Calculated properties

[Ziman's formula (on r2SCAN's electron-phonon coupling, with PBEsol's spin-orbit correction)] IrGe [Pnma]: phonon-limited TCR at 300 K (r2SCAN, including any SOC correction) = 0.348 % per K
[r2SCAN+rVV10] Ga4Ca3O9 [Cmm2, No. 35]: frequency of the lowest Γ-point optical mode = 61 cm-1, highest Γ-point phonon frequency including LO–TO splitting = 798 cm-1